First-principles data

At the r2SCAN shifted to the HSE06 gap level, RbBiO$_3$ in R$\bar{3}$ shows a n$_o$(589 nm) of 2.09 and a c-axis refractive index at 589 nm of 2.00.
At the r2SCAN+U shifted to the HSE06 gap level, Mg$_{30}$AlVO$_{32}$ in P4/mmm shows a n$_o$(589 nm) of 1.66 and a c-axis refractive index at 589 nm of 1.62.